Computed values

RPBE//rev-vdW-DF2 gives cyclo[CH(SiH2)CHCHCHCH] adsorbate on the Si-terminated (10-12) surface of NbSi2 (remark: the same calculation in rev-vdW-DF2 missed its lab check) a ΔE_f (vs. SiH4(g), CH4(g), H2(g)) of 6.11 eV.

B3LYP-D4/C-PCM predicts that the first transition state in the aqueous cleavage of the Si-O bond of Si(OH)3-OSiH3 (a cluster model of SiO2) by F⁻ (2 further explicit waters, etchant at 1 mol/L, associative path; at this point: Si-F forms) has a d(Si–O) for the bond to the leaving group of 1.685 Å, a modulus of the imaginary frequency ω_i of 145 cm-1, a r(Si–F, forming) of 2.118 Å and a ∠(forming bond, bond to LG) of 177 deg.